Calculated properties

With hybrid DFT (HSE06), we obtain for V_O with added Se near the a-SiO₂/a-InGaZnO₄ interface (model 2) (at a depth of 1.2 Å in amorphous InGaZnO₄ from interface 1) (remark: one site in one model; the glass itself may hold the carrier; its depth differs with its charge; this method missed its lab check) a transition level above valence band of amorphous InGaZnO4 (+2/0) of 1.67 eV.